Crystal & System & Theory & Mean atomic volume [A^3/atom] \\
\hline
zinc-blende beryllium sulphide & -0.5% uniaxial strain along [110] & PBEsol & 14.1 \\
gallium antimonide (GaSb) & - & PBEsol & 28.6 \\